{"formula": "Ti2TaGe6", "sg": "C222", "xc": "r2SCAN meta-GGA", "average Bader volume of Ti [Å^3]": 10.5, "average Bader volume of Ta [Å^3]": 15.2, "average Bader volume of Ge [Å^3]": 17.7}
{"formula": "C₉H₈Cl₂O", "sg": "No. 14", "xc": "r²SCAN+rVV10", "electron DOS effective mass [m_0]": 2.5, "effective density of states at the conduction band edge at 300 K [per cm³]": 1e+20, "ΔE to next CB [eV]": 0.00, "effective mass of holes [m_0]": 3.5, "valence-band density-of-states effective mass [m_0]": 3.1, "valence-band effective DOS at 300 K [per cm³]": 1.4e+20}
{"formula": "TaV₅S₂", "sg": "No. 71", "xc": "r2SCAN meta-GGA", "modulus of elasticity in shear [GPa]": 88.3, "elastic modulus [GPa]": 225, "Poisson's ratio": 0.27, "ρ_calc [g/cm3]": 7.51, "bulk modulus (K) [GPa]": 162, "elastic anisotropy index Aᵁ": 0.22}
{"formula": "Y₂Rh₅Ga₄", "sg": "No. 69", "xc": "r2SCAN meta-GGA", "product of resistivity and electron mean free path along the least favourable axis [×10⁻¹⁶ Ω m²]": 43.6}
{"formula": "Rb₄ZnF₆", "sg": "No. 167", "xc": "r2SCAN meta-GGA", "effective mass of holes in the a–b plane [m_0]": 43}
{"formula": "Rb4YNp3O12", "sg": "I4/mmm", "xc": "r²SCAN+U", "energy above the hull (EAH) [meV/atom]": 15, "ρ_calc [g/cm3]": 6.94}
{"formula": "C₂₈H₃₂NiP₂S₂", "sg": "No. 2", "xc": "r²SCAN+rVV10", "computed bandgap energy [eV]": 2.07}
{"formula": "Rh3PdIn4", "sg": "R-3m", "xc": "r2SCAN meta-GGA", "n(In 5p) per atom summed over filled states": 2.0, "DOS-weighted average of E − EF over occupied In 5p states [eV]": -4.14}